crystal, symmetry, case, measured, functional, remark, bulk modulus K [GPa]
hexagonal diamond silicon, -, -, Si (Fd-3m): bulk modulus 98 GPa (isothermal), DFT (r2SCAN), -, 97
Cr3Pb3STe5, "Cm, No. 8", -, -, PET-OMat-S (machine-learned potential), -, 30
CoPtIr2Si4, "Pm, No. 6", -, -, MACE-MPA-0 (machine-learned potential), -, 199
LaBiO2, "R-3m, No. 166", -, -, MACE-MPA-0 (machine-learned potential), -, 88
TaIrCuIn, "F-43m, No. 216", -, -, DFT (r2SCAN), -, 209
Ba3CaGe2O8, "P-3m1, No. 164", -, -, MACE-MPA-0 (machine-learned potential), -, 71
Cs4Cu2PSb, "Amm2, No. 38", -, -, DFT (r2SCAN), -, 18
SrLa2SnO6, "R-3, No. 148", -, -, SevenNet-l3i5 (machine-learned potential), -, 90
Rb2Cd2PBi, P4mm, -, -, DFT (r2SCAN), -, 24
NiWAs2, "P63/mmc, No. 194", -, -, DFT (r2SCAN), -, 173
YTaBi2O8, "Imm2, No. 44", -, -, SevenNet-0 (machine-learned potential), -, 126
PdCuBiSeS, Cmc21, -, -, SevenNet-0 (machine-learned potential), -, 64
Ba2NiI, P21/m, -, -, PET-OMat-S (machine-learned potential), -, 12
Co2NiAgAl4, "Pmm2, No. 25", -, -, MACE-MPA-0 (machine-learned potential), -, 156
silicon carbide (SiC), "P3m1, No. 156", -, SiC (phase not stated): bulk modulus 213 GPa (ceramic of density 3.12 g/cm3), hybrid DFT (HSE06), -, 221
CuH4WNTe4, "I-4, No. 82", -, -, MACE-MPA-0+D3(BJ) (machine-learned potential), -, 30
CrCo2, Pnma, -, -, MACE-MPA-0 (machine-learned potential), -, 240
Al3PAsSb, "P3m1, No. 156", -, -, DFT (PBEsol), -, 68
KTaN2, "Fd-3m, No. 227", -, -, PET-MAD-S 1.6+D3(BJ) (machine-learned potential), -, 104
TiFe2Cd, "P4/mmm, No. 123", -, -, DFT (PBEsol), doubtful, 162
Hg2Zn3S3Te2, "R3m, No. 160", -, -, MACE-MPA-0 (machine-learned potential), -, 46
PtPd2In, "P4/mmm, No. 123", -, -, PET-OMat-S (machine-learned potential), -, 156
LaCu5, "F-43m, No. 216", -, -, DFT (r2SCAN), -, 107
MnTiSb2, "P-3m1, No. 164", lattice fixed to that of MnHfSb2, -, DFT (PBEsol), -, 61